SnCuScS3 (Cmc2_1, orthorhombic), neutral sulfur vacancy defect (Vac_S) (next to 1 Cu, 2 Sc and 1 Sn), 36-atom cell; GAM; calculated largest gap near E_F 0.638 eV; calculated HOMO-LUMO energy gap ΔE_HL 0.638 eV